Computed values

With HSE12s, we obtain for a (010)-oriented Al1 Cs6 Sb3 surface (P21/m) (6.4 Å film) an electron affinity (EA) of 1.37 eV. With GAM, we obtain for a (010)-oriented Hg1 S2 Zn1 surface (Cm) (9.8 Å film) an electron affinity (EA) of 4.32 eV. With HSE12s, we obtain for a free-standing 2D crystal of Cl1 I2 Rh1 (C2/m) (1 layer) an electron affinity (EA) of 4.10 eV. Calculations on a (010)-oriented Al5 As1 P4 surface (Cm) (3.9 Å film) with r²SCAN yield an electron affinity (EA) of 3.63 eV. Calculations on a free-standing 2D crystal of Ga6 S1 Se5 (Cm) (2 layers) with r2SCAN+D3(BJ) (remark: doubtful) yield an electron affinity (EA) of 3.72 eV. With vdW-DF3-opt2, we obtain for a (001)-oriented Al1 Cl4 Ga1 surface (P21/c) (9.4 Å film) an electron affinity (EA) of 2.91 eV. With r²SCAN, we obtain for the (100) surface of Cu2GeSe2Te (Imm2) (8.1 Å film) an electron affinity (EA) of 4.96 eV. Calculations on a (11-20)-oriented Hg1 Se2 Te1 Zn2 surface (P3m1) (6.3 Å film) with HISS yield an electron affinity (EA) of 3.79 eV.